HfMoN2 (P-6m2), -0.75% biaxial strain in the (10-10) plane | DFT-LDA | density of states within about 0.2 eV of the Fermi level: 0.370 states/eV per atom
MgPd3Cu2 (#164), +3% biaxial strain in the (10-10) plane | DFT-LDA (remark: doubtful: the k-mesh, or the interpolation on it, may be too coarse) | density of states within about 0.2 eV of the Fermi level: 0.219 states/eV per atom
Y3SnC (#221) | PBEsol+SOC | density of states within about 0.2 eV of the Fermi level: 0.450 states/eV per atom
2H-TaSe2 (P63/mmc) | r2SCAN meta-GGA | density of states within about 0.2 eV of the Fermi level: 0.782 states/eV per atom